Computed values

Si0.125Ge0.875/Ge heterojunction, coherently strained to (110)-oriented Ge by HSE06 with spin–orbit coupling → conduction band discontinuity ΔE_c (positive if higher in Ge) 0.0377 eV, valence band discontinuity ΔE_v (positive if higher in Si0.125Ge0.875) -0.0884 eV, calculated energy gap of Si0.125Ge0.875 0.767 eV, calculated energy gap of Ge 0.716 eV